Compound  Case  Functional  C_Q(⁶⁹Ga) [MHz]  Spin density integrated over the atom's Voronoi cell [electrons]
gallium mononitride  indium-lithium pair (In_{Ga}–Li_{Ga}), charge 0, spin 1, about C1 symmetry, nucleus: Ga with 4 N at 1.92 to 1.94 Å, 1.94 Å from the atom with the most spin  DD-PBE0 on HSE06 geometries  12.8  -0.005